When Al on Ga's site next to Li on Ga's site in wurtzite GaN in P63mc (charge 0, spin 1, about C1 symmetry, nucleus: Ga with 4 N at 1.93 to 1.95 Å, 1.95 Å from the atom with the most spin, the higher in isotropic coupling's size of 2 such) is calculated with PBEsol on HSE06 geometries, the CQ(⁶⁹Ga) is 9.63 MHz and the ∫(ρ↑ − ρ↓) dV over the atom's Voronoi cell is -0.001 electrons.